Formula, Space group, Case, Method, Remark, Result
amorphous SiO2 with 4.1 OH/nm², -, "reaction O-[C2H6ClSi]* + HfCl4 → O-HfCl3* + [C2H6ClSi]Cl at a full inhibitor layer of dichlorodimethylsilane (bound by SiMe2Cl2 + H* → SiC2H6Cl* + HCl; 2.8 per nm²), less one molecule per cell,, A = 1.45 nm² per cell", ωB97M-V//r2SCAN+rVV10, not checked against measurements; one patch of a glass that a learned potential made; the slab has a lower form, saddle-point energy relative to the isolated reactants 1.13 eV; reaction barrier from the adsorbed state 2.15 eV; ΔE_rxn (separated reactants → adsorbed products) -0.10 eV; ΔE_rxn (separated reactants → separated products) -0.18 eV
gaseous AlH2(OtBu), -, name: (tert-butoxo)dihydridoaluminium, binary-encounter-Bethe (BEB) theory on Hartree-Fock orbitals with an ωB97M-V threshold, not checked against measurements, peak electron-impact TICS 15.3 Å²; incident electron energy at maximum ionization cross section 75 eV
"amorphous multicomponent oxide with In, Ga and Zn cations in a mole ratio of 2:2:1", -, "In atom (bonded to 6 O at 2.16 to 2.34 Å), no defects, quench #5", r2SCAN meta-GGA, "such values missed their lab check, which had only other elements; a learned potential made the glass", QCC C_Q for In-115 137 MHz; η_Q 0.74
a-Si3N4 surface bearing 4.3 NH2 groups and 4.3 NH groups per nm², -, "reaction N-H* + HfCp(NMe2)3 → N-Hf(C5H5)(NMe2)2* + HNMe2 (HfCp(NMe2)3 = (cyclopentadienyl)tris(dimethylamido)hafnium) at a full inhibitor layer of methanesulfonic acid (bound by MeSO3H + NH2* → CH3SO3* + NH3; 3.4 per nm²), less one molecule per cell,, A = 1.16 nm² per cell", HSE06-D3(BJ)//r2SCAN+rVV10, not checked against measurements; a spectator ligand has slipped on or left its metal; its edge-sharing tetrahedra may be unusually reactive; one patch of a glass that a learned potential made; the slab has a lower form, ΔE_rxn (separated reactants → adsorbed products) 0.86 eV
α-aluminum oxide, -, "substitutional C on the O site (CO), charge 0, spin 1, about C2 symmetry, nucleus: Al with 5 O at 1.86 to 1.99 Å and 1 C at 1.94 Å, 1.94 Å from the atom with the most spin, mean of 2 alike", PBEsol on HSE06 geometries, the isotropic part lacks core polarization, isotropic component of the aluminum-27 hyperfine interaction 2.87 MHz; axial part b of the aluminum-27 hyperfine interaction (A∥ = A_iso + 2b) 3.34 MHz
Ti(N(CH3)2)2Cl2 adsorbed on N/Ti-terminated TiN(100), -, -, detailed balance with unit sticking on rev-vdW-DF2, this method missed its lab check on binding energies, log10(k_des/s⁻¹) at 200 °C -12.7; log10(k_des/s⁻¹) at 300 °C -6.6; log10(k_des/s⁻¹) at 400 °C -2.3
diffusion of the Al vacancy in bulk Al3Sc, -, -, rev-vdW-DF2, the same calculation in r2SCAN missed its lab check, E_m 0.91 eV
fluorine-terminated silicon (100) in the 2×1 reconstruction (one F at each end of every dimer), -, "recoil ejection of F from the surface, primary knock-on atom F in the topmost position, 1 F–Si bond to the slab, directed along the normal toward vacuum, 1.18 nm² cell, 0 K", RPBE on r2SCAN geometries, the same calculation in r2SCAN missed its lab check on differences between elements' cohesive energies, neutral F removal energy at frozen geometry 5.50 eV
antipolar orthorhombic (Pbca) HfO2 where Sc occupies 6.25% of the cation sites and the O sublattice has 1.56% compensating and 1.56% uncompensated vacancies, -, "no applied stress, one SQS realization with cell contents Hf30Sc2O62", r2SCAN meta-GGA, not checked against measurements, relative energy (polar Pca2_1 phase = 0) -10.5 meV per formula unit
gas-phase reaction GaCl(NH2)2 → Ga(NH2)2 + Cl, -, -, a collision-limit estimate on r2SCAN-D4//PBE0-D3(BJ), not checked against measurements, "maximum possible log10 k∞ at 200 °C, k∞ in s⁻¹ -31.6; maximum possible log10 k∞ at 300 °C, k∞ in s⁻¹ -23.2; maximum possible log10 k∞ at 400 °C, k∞ in s⁻¹ -17.4"
amorphous InGaZnO4 with 6.9 OH per nm², -, "MoO2Cl2 adsorbed on a full inhibitor layer of aniline (bound by aniline + OH* → C6H6N* + H2O; 4.3 per nm²), 1.16 nm² cell", transition-state theory on optB88-vdW//r2SCAN+rVV10, not checked against measurements; one patch of a glass that a learned potential made; the slab has a lower form; with estimated vibrations, Arrhenius parameter E_a of molecular desorption at 400 °C 0.59 eV; log10 of the rate coefficient for molecular desorption in s⁻¹ at 250 °C 10.7; log10 of the rate coefficient for molecular desorption in s⁻¹ at 400 °C 12.0; log10 of the rate coefficient for molecular desorption in s⁻¹ at 550 °C 12.8
one Al atom on free-standing graphene with a single C vacancy, -, where it lands, r2SCAN+rVV10, this method missed its lab check, out-of-plane distance from the center plane of the sheet 1.12 Å
LuCu2, No. 74, r2SCAN-optimized geometry with lattice parameters a < b < c, r2SCAN + spin-orbit coupling, -, ballistic conductance per unit area across the (111) plane 0.700 ×10¹⁵ S/m²
SiO2 on Si(001) (model 3), -, O atom (bonded to 2 Si at 1.62 to 1.64 Å with an angle of 132°; 5.3 Å from the defect's centre; 1.6 Å into the amorphous SiO2 from the interface) at a regular Si-Si bond with added F (charge 0; spin moment 1 μB; 0.5 Å into the Si from the interface) in a stack, HSE06 ΔSCF, "atoms' shifts narrowly missed their lab check; one small model of the interface; the mean of any spin-split line; the passivant doesn't stay bonded at the defect; the named bond stays whole, and another breaks", "O 1s BE shift (reference: mean peak position inside the amorphous SiO2, defect absent) -0.86 eV"
vitreous Al2SiO5, -, "reaction Al-O + HF → Al-F + H-O of one molecule with one Al-O bond, local geometry of one 1.72 Å bond selected for an energetically low transition state: target Al linked to 4 O, outgoing O to 1 Si and 1 Al at 156° relative to the reacting bond", PBE0-D3(BJ) on r2SCAN+rVV10 geometries, a learned potential made the glass; the molecule splits at another bond first; the attacked bond doesn't fully break, calculated E_g(Γ) of the product cell 6.04 eV
HfF4 (100), -, "reaction Hf* + 4 F* + 3 SiBr4(g) → Hf vacancy + HfFBr3(g) + 3 SiFBr3(g) at a top Hf atom (originally bonded to 6 F), surface area of 1.52 nm² per cell", HSE06-D3(BJ)//r2SCAN+rVV10, r2SCAN+rVV10 missed its lab check on which materials etch, overall reaction energy per removed atom 2.33 eV
gas-phase reaction Al(CH3)2Cp → Al(cyclo[CCHCHCHCH])(CH3) + CH4, -, -, PBE0-D3(BJ), -, ν‡ (magnitude of the imaginary frequency) 1235 1/cm; C-H bond length in the transition state (breaking bond) 1.582 Å; Al-C bond length in the transition state (breaking bond) 2.252 Å; transition-state C–H distance for the bond being formed 1.328 Å
w-AlN:Y with Y at 8.33% of cation sites, -, "fully relaxed, one Al44Y4N48 SQS, uniform switching through the layered hexagonal (P6_3/mmc) structure", DFT (PBEsol), -, "spontaneous polarisation along c, taken as half the switched charge 125.7 μC/cm2"
prereaction complex for the insertion SiH3N(CH3)2(g) + SiH2(g) → CH3N(CH3)SiH2SiH3(g), -, singlet spin state, ωB97M-V//ωB97X-D3(BJ), not checked against measurements, ΔH_298 with respect to the isolated reactants -124.1 kJ/mol
polar orthorhombic (Pca21) HfO2 with Sr on 3.12% of the cation sites and compensating vacancies on 1.56% of the O sites, -, "(001) film at +2% biaxial strain, one quasi-random Hf31SrO63 cell", r2SCAN+rVV10, -, crystallographic density 10.024 g cm⁻³; effective frequency of the polar phonons 280 1/cm
"amorphous H12Si108 (a-Si:H, 10 at.% H)", -, "one H2O molecule, in the bottleneck ring (10 Si) of one supercell, centered 1.92 Å from the nearest atom of the undistorted network, nearest contact 1.86 Å (O–Si)", transition-state theory on r2SCAN+rVV10, "not checked against measurements; a learned potential made the glass; may hold only below about 10^4 Pa; for the intact gas, which may also react with the glass; the gas is partly an ion, which semilocal DFT favours; a lower path may be missing; uncertain by an order of magnitude or more; a real film may be far more permeable", log10 of that cell's dilute-gas permeability in mol/(m s Pa) at 25 °C -70.1
cubic Y2O3, Ia-3, "Gd on Y's site, on the 24d site with 6 O neighbours at a mean 2.28 Å", DD-RSH-CAM, this charge state isn't settled, "minimum Gd–O interatomic distance in charge state -2 2.27 Å; Gd off-site displacement, q = -2 0.24 Å"
Ru adatom on Pd(100), -, -, transition-state theory on PBEsol, "the same calculation in r2SCAN+rVV10 missed its lab check on barriers; the prefactor is assumed, and may be tenfold off", "site-exchange rate per path with a top-layer atom, 25 °C 18000 s⁻¹; site-exchange rate per path with a top-layer atom, 100 °C 810000 s⁻¹; site-exchange rate per path with a top-layer atom, 250 °C 6.3e+07 s⁻¹; site-exchange rate per path with a top-layer atom, 400 °C 7.1e+08 s⁻¹"
delta-Pd2Al3, P-3m1, -, RPBE//rev-vdW-DF2, not checked against measurements; counts from a falsely ferromagnetic state of an element, "ΔG_f(200 °C), harmonic approximation -0.738 eV per atom; ΔG_f(300 °C), harmonic approximation -0.735 eV per atom; ΔG_f(400 °C), harmonic approximation -0.732 eV per atom"